Computed values

crystal & space group & functional & volume [Å³/atom] \\
\hline
SnSi$_3$O$_8$ & No. 160 & PBEsol & 19.5 \\